Calculated properties

K$_2$SnHfSe$_4$ (space group Imma) / HSE06 (remark: doubtful: it includes the strain energy of another functional's geometry) / energy relative to the P2/m order with 46% unlike pairs 19.41 meV/atom
Y$_4$SnPTe$_2$ (space group Imma), C2/m order with 46% unlike pairs / MACE-MPA-0 (machine-learned potential) / energy relative to the P2/m order with 46% unlike pairs -0.786 meV/atom